Computed values

r2SCAN+rVV10 predicts that the etch step (*O)SiF3 + HF(g) + H2O(g) → *OH + H2O(g) + SiF4(g) (HF breaking the last Si-O back bond, with H2O as the proton's relay; once the site has reacted with 2 HF) on amorphous SiO2 terminated with free OH groups at 1.4 per nm² (Si center with bond distances of 1.56, 1.57 and 1.58 Å to F and 1.59 Å to O before reaction, 1.59 Å bond cleaved, 1.45 nm² simulation cell) (remark: one patch of a glass that a learned potential made; one site of one small amorphous model; the saddle covers only a later part of the step; the surface is metastable, as it has a lower form) has a change in outward dipole moment per cell from the initial surface to the transition state of -0.03 e Å.